Au2Ag (#164)
functional: GGA-PBEsol
energy of formation: 0.0 eV per atom

TaVB4 (#71)
functional: GGA-PBE
energy of formation: -0.7 eV per atom

CSi7 (R3m)
functional: DFT-LDA
remark: doubtful: it includes the strain energy of another functional's geometry
energy of formation: 0.2 eV per atom

Pb8Se3STe4 (#139)
functional: r²SCAN
energy of formation: -0.5 eV per atom

WGeSn (#12)
functional: PET-OMAD-S (machine-learned potential)
energy of formation: 0.2 eV per atom

SnS2 (tin disulfide) (#227)
functional: GGA-PBEsol
energy of formation: -0.4 eV per atom
measured: SnS2 (P-3m1): formation enthalpy -153.6 kJ/mol (298 K)

beta-tridymite SiO2 (P63/mmc)
functional: PBEsol+D3(BJ)
remark: doubtful: it includes the strain energy of another functional's geometry
energy of formation: -2.6 eV per atom
measured: SiO2 (α quartz, P3121): formation enthalpy -911 kJ/mol (298.15 K)

Hf2Nb2C2PN (I4/mmm)
functional: GGA-PBEsol
energy of formation: -0.9 eV per atom